Computed values

When an In atom (neighbours O at 2.07, 2.13, 2.21, 2.29, 2.39 and 2.51 Å; nearest metal Ga at 3.08 Å; 4.06 Å from the defect) at an O vacancy (charge +1; the missing O was bonded to 2 In and 1 Ga; nearest metals Ga at 1.3 Å, In at 2.3 Å, In at 3.0 Å, Zn at 3.1 Å and Zn at 3.6 Å) in InGaZnO4 (amorphous, quench rate = 270 K/ps) is calculated with HSE06 on r²SCAN geometries (remark: a learned potential made the glass; it may ionize in a larger cell; this form is never the stable one in HSE06), the integrated s spin density within the atom's PAW sphere is 0.008 electrons, the p spin population ρp inside the atom's PAW sphere is 0.002 electrons and the on-site d spin population (PAW sphere) is 0.000 electrons. We ran PBE0-D3(BJ)//ωB97X-D3(BJ) on the dissociation of C2F5I into C2F5 and I in the gas phase (parent molecule: pentafluoroiodoethane) (remark: not checked against measurements) and found that its BDE(0 K) is 2.14 eV. When the carbon–carbon complex (C_O–C_O) in monoclinic ZrO2 (charge state 0, on 4-fold and 3-fold coordinated O sites, C1 symmetry) is calculated with RPBE at r²SCAN's lattice, the carbon–carbon bond distance in the defect centre is 1.380 Å. We ran ωB97M-V/SMD//B3LYP-D4 with no outer waters and a literature proton hydration energy on the aqueous half-reaction [Co(CH2N5)(H2O)5]²⁺ + e⁻ ⇌ [Co(CH2N5)(H2O)5]⁺ (ligand, in any protonation state: 5-aminotetrazolate) (remark: this method missed its lab check; the method's mean absolute error on like measurements is 0.49 V; a ligand is largely a radical, so the oxidation state is only formal) and found that its standard potential E° vs. SHE is 1.62 V. We ran ωB97M-V//ωB97X-D3(BJ) on the gas-phase dissociation Ta(NtBu)(NH2)2⁻ → Ta(NH2)2⁻ + NtBu (remark: not checked against measurements) and found that its 0 K dissociation energy is 6.19 eV. We ran rev-vdW-DF2 on H2O* + Cl* → HCl* + OH* on Mo(110) (remark: the saddle is mainly another motion than the bond's breaking) and found that its stretched O-H bond length in the TS geometry (bond breaking) is 2.77 Å, its length of the forming H-Cl bond in the transition state is 1.32 Å, its imaginary frequency of the transition state (magnitude, rigid slab) is 45 1/cm, its total net Bader charge of the adsorbed species in the TS geometry is -0.67 e and its zero-point energy correction to the forward activation energy is -0.10 eV. When a 180° domain wall on the (100) plane of Pca2_1 HfO2 (ε_biaxial = +2% in the plane perpendicular to the polar axis, tetragonal pattern preserved, polar layers in register) is calculated with r²SCAN+rVV10 (remark: not checked against measurements), the calculated electronic band gap (of a single domain, on the supercell's k-mesh) is 4.97 eV, the calculated electronic band gap (with the walls, on the supercell's k-mesh) is 4.87 eV, the valence-band edge shift with respect to the single domain is 0.04 eV and the ΔEc relative to a single domain is -0.06 eV. We ran PBE0-D3(BJ)//ωB97X-D3(BJ) on the gas-phase electron-impact dissociative ionization e + CuCl(PH3) → CuCl⁺ + PH3 + 2e (remark: not checked against measurements) and found that its 0 K thermochemical threshold energy is 11.72 eV. When the gas-phase ion-pair formation e⁻ + Ni(OH) → Ni⁺ + OH⁻ + e⁻ is calculated with CCSD(T)//ωB97X-D3(BJ) (remark: not checked against measurements; spin-contaminated), the 0 K thermochemical threshold energy is 9.26 eV. When the Σ21 (4-21)[11-2] symmetric tilt grain boundary in fluorite CoSi2 is calculated with LAK + Landauer transport (remark: the same calculation in r2SCAN missed its lab check on pure metals' clean boundaries; may depend on the cell's size), the resistance-area product is 1.80 fΩ m², the mean electron reflectance is 58.9 % and the Landauer conductance per unit area is 0.3274 ×10¹⁵ S/m². When t-ZrO2:Ge (P42/nmc, Ge/total cations = 12.5%, dopants grouped on neighboring cation sites) (relaxed lattice, Zr28Ge4O64 simulation cell) is calculated with HSE06 on r²SCAN+rVV10 geometries (remark: not checked against measurements), the shift of the highest occupied level from its position in the polar Pca2_1 phase, using anion alignment is -0.14 eV and the conduction-band-minimum shift from the polar Pca21 phase's value, anion-aligned is -0.13 eV. We ran RPBE//rev-vdW-DF2 on SiH2Cl_ads on tungsten (110) (remark: the same calculation in rev-vdW-DF2 missed its lab check; some starts fell apart, so it may be short-lived) and found that its formation energy relative to SiH4(g), HCl(g) and H2(g) is -2.52 eV. We ran r²SCAN+rVV10//rev-vdW-DF2 on Co(CH2CHCH) on the Co/Si-terminated (100) surface of CoSi (remark: the same calculation in rev-vdW-DF2 missed its lab check; the slab's lower magnetic state isn't used) and found that its formation energy with Co(s), CH4(g) and H2(g) as reference states is 3.60 eV. We ran transition-state theory on HSE06-D3(BJ)//r²SCAN+rVV10 on the reaction Cl* + H* → HCl(g) (recombinative desorption) at two bonded surface atoms (Ge-Cl and Ge-H) on otherwise H-terminated Ge(110) (A = 1.36 nm² per surface cell) (remark: r2SCAN+rVV10 missed its lab check on barriers; the products lie above the transition state) and found that its base-10 logarithm of the barrier-crossing rate constant in s⁻¹ at 300 °C is -4.1, its base-10 logarithm of the barrier-crossing rate constant in s⁻¹ at 400 °C is -1.5 and its base-10 logarithm of the barrier-crossing rate constant in s⁻¹ at 500 °C is 0.4. We ran ωB97M-V//ωB97X-D3(BJ) on gaseous Nb(NMe2)4⁺ (cation of: tetrakis(dimethylamido)niobium) and found that its ground-state multiplicity is 1. When the solution-phase equilibrium CH2N5⁻ + [Hg(H2O)6]²⁺ ⇌ [Hg(CH3N5)(OH)(H2O)2]⁺ + 3 H2O (solvent: water) (ligand, in any protonation state: 5-aminotetrazolate) is calculated with LC-ωPBE-D3(BJ)/SMD//B3LYP-D4 with no outer waters (remark: the same calculation in ωB97M-V/SMD missed its lab check; the method's mean absolute error on like measurements is 8.8 log units), the lg K for complex formation at 25 °C is 19.4.